Formula, Symmetry, Case, Functional, Result, experiment
As2CaRh, Pnma, -, isotropic Eliashberg theory in r2SCAN, superconducting transition temperature from isotropic Eliashberg theory 0.5 K, -
HfN4Zr5, C2/m, -, isotropic Eliashberg theory in r2SCAN, superconducting transition temperature from isotropic Eliashberg theory 3.5 K, -
CsCl-type AgZn, -, -, isotropic Eliashberg theory in r2SCAN, superconducting transition temperature from isotropic Eliashberg theory 0.1 K, -
N3Sc2Ti, I4/mmm, -, isotropic Eliashberg theory in PBEsol, superconducting transition temperature from isotropic Eliashberg theory 0.6 K, -
AlSi3Sr2, Imm2, -, isotropic Eliashberg theory in r2SCAN, superconducting transition temperature from isotropic Eliashberg theory 1.3 K, -
In4PS3, I4/mmm, -, isotropic Eliashberg theory in PBEsol, superconducting transition temperature from isotropic Eliashberg theory 4.5 K, -
Ag5Cd5La2, Pmmm, -, isotropic Eliashberg theory in r2SCAN, superconducting transition temperature from isotropic Eliashberg theory 0.5 K, -
CrB-type ScSi, Cmcm, -, isotropic Eliashberg theory in r2SCAN, superconducting transition temperature from isotropic Eliashberg theory 0.0 K, -
Al3Ti2, P4/m, -, isotropic Eliashberg theory in r2SCAN, superconducting transition temperature from isotropic Eliashberg theory 0.0 K, -
Sc5Se6, C2/m, -, isotropic Eliashberg theory in r2SCAN, superconducting transition temperature from isotropic Eliashberg theory 0.2 K, -
GeSSc2, R-3m, -, isotropic Eliashberg theory in r2SCAN, superconducting transition temperature from isotropic Eliashberg theory 0.0 K, -
Ti3SnN2, P63/mmc, -, isotropic Eliashberg theory in PBEsol, superconducting transition temperature from isotropic Eliashberg theory 15.2 K, -
D022 niobium trialuminide, I4/mmm, -, isotropic Eliashberg theory in r2SCAN, superconducting transition temperature from isotropic Eliashberg theory 0.0 K, "NbAl3 (tI8 (Al3Ti type), I4/mmm): superconducting temperature 0.64 K"
In3Zr, I4/mmm, -, isotropic Eliashberg theory in r2SCAN, superconducting transition temperature from isotropic Eliashberg theory 0.0 K, -
niobium(III) oxide (Nb2O3), C2/c, -, isotropic Eliashberg theory in r2SCAN, superconducting transition temperature from isotropic Eliashberg theory 0.0 K, -
Ga3Ho2Si, Pmm2, -, isotropic Eliashberg theory in r2SCAN, superconducting transition temperature from isotropic Eliashberg theory 1.3 K, -
KORb6, C2/c, -, isotropic Eliashberg theory in r2SCAN, superconducting transition temperature from isotropic Eliashberg theory 0.0 K, -
Mo7Tc, P4/mmm, -, isotropic Eliashberg theory in r2SCAN, superconducting transition temperature from isotropic Eliashberg theory 10.7 K, -
LiNiBe4, F-43m, -, isotropic Eliashberg theory in r2SCAN, superconducting transition temperature from isotropic Eliashberg theory 3.4 K, -
La4P3Br, Cmmm, -, isotropic Eliashberg theory in r2SCAN, superconducting transition temperature from isotropic Eliashberg theory 0.0 K, -
CuSi3Sr2, Fmmm, -, isotropic Eliashberg theory in r2SCAN, superconducting transition temperature from isotropic Eliashberg theory 0.0 K, -
HfN4Zr3, P-3m1, spin-orbit: if heavy, "Eliashberg theory (on r2SCAN's linear response, with PBEsol's spin-orbit correction)", "superconducting transition temperature from isotropic Eliashberg theory 0.0 K; anisotropic Eliashberg T_c (r2SCAN, with any spin-orbit correction) 0.0 K; λ 0.13; Allen-Dynes logarithmic average frequency ω_ln (r2SCAN, any SOC correction included) 34.1 meV; linear specific heat coefficient γ_el (r2SCAN, incl. any SOC correction) 1.58 mJ/(mol K²); product λ⟨ω²⟩ of EPC constant and mean square phonon frequency in r2SCAN, with any SOC correction 249 meV²", -
ZrTa3C4, Cmmm, spin-orbit: if heavy, "Eliashberg theory (on r2SCAN's linear response, with PBEsol's spin-orbit correction)", "superconducting transition temperature from isotropic Eliashberg theory 7.8 K; anisotropic Eliashberg T_c (r2SCAN, with any spin-orbit correction) 8.0 K; λ 0.78; Allen-Dynes logarithmic average frequency ω_ln (r2SCAN, any SOC correction included) 22.2 meV; linear specific heat coefficient γ_el (r2SCAN, incl. any SOC correction) 9.49 mJ/(mol K²); intrinsic London penetration depth 40 nm", -
ScNiGe, Pnma, -, isotropic Eliashberg theory in r2SCAN, superconducting transition temperature from isotropic Eliashberg theory 0.2 K, -